Calculated properties

O vacancy–N complex in the interface region of SiO2 on Si(001), model no. 3, 5.6 Å from interface 1 on the amorphous SiO2 side by DFT-HSE06 (remark: one site in one model; not checked against measurements) → defect passivation energy with chemical potentials set by N2 molecules (Fermi energy at Si midgap, negative if exothermic) -1.38 eV, ΔE_pass (from NH3, 3/2 H2 released, E_F at Si midgap, negative if exothermic) -0.27 eV
near-interfacial V_O defect with one N atom added, a-SiO2 on a-InGaZnO4, 3.1 Å from interface 2 on the amorphous InGaZnO4 side by DFT-r2SCAN (remark: one site in one model; a lower structure may be missing; the passivant doesn't stay bonded at the defect; includes a wider rearrangement of the stack; an unsure charge correction; its depth differs with its charge; not checked against measurements) → passivation reaction energy at the midgap Fermi level of amorphous InGaZnO4, chemical potential set by N2 molecules (negative if exothermic) 1.34 eV, energy change on passivation from NH3, evolving 3/2 H2, with the Fermi level at midgap of amorphous InGaZnO4 (exothermic < 0) 2.33 eV
V_O–N complex near the a-HfO2/a-SiO2 interface, model 2, 1.0 Å from interface 1 on the amorphous HfO2 side by HISS (remark: one site in one model; a lower structure may be missing; not checked against measurements) → passivation reaction energy at the midgap Fermi level of amorphous HfO2, chemical potential set by N2 molecules (negative if exothermic) 0.74 eV, energy change on passivation from NH3, evolving 3/2 H2, with the Fermi level at midgap of amorphous HfO2 (exothermic < 0) 1.96 eV